## rhombohedral HfMgSc2 (R-3m), (10-10)-oriented surface, 3.7-Å-thick slab
r2SCAN+SOC results
remark: doubtful: a label or description may not fit the structure that was computed
density of states within about 0.2 eV of the Fermi level: 1.771 states/eV per atom

## hexagonal IrLa3Pd2Sn3 (P-62m)
DFT (r2SCAN) results
computed band gap: 0.00 eV

## monoclinic Ga3N2P (C2), (1 0 0)-oriented surface, 5.1-Å-thick slab
DFT (PBEsol) results
electron affinity: 4.48 eV

## Ti6In2N (P-3m1), (10-10) surface, 20.4 Å film
hybrid DFT (HSE06) results
work function: 4.19 eV

## SnGe (P63mc), (10-10) surface, 3.7 Å film, hydrogen-capped
DFT (PBEsol) results
ionization energy: 4.82 eV

## monoclinic ordered Mg0.5Zn0.5Se (Cm), Va_{Mg}^{0} center (site 2 of 4), 32 atoms/cell
optB86b-vdW results
remark: doubtful: the moment doesn't fit the electron count, so bands are partly filled on this k-mesh
net spin moment of the cell: 1.864 μB
largest spin moment on one atom: 0.287 μB

## tetragonal IrV8 (I4/mmm), (1 0 0)-oriented surface, 17.8-Å-thick slab
DFT (PBEsol) results
surface energy: 3.22 J/m2

## triclinic Cu13Ni2 (P-1)
DFT (r2SCAN) results
lattice constant a: 4.346 Å
lattice constant b: 5.639 Å
lattice constant c: 7.542 Å
density: 9.271 g/cm³
mean distance to the nearest neighbour: 2.495 Å
shortest distance between two atoms: 2.477 Å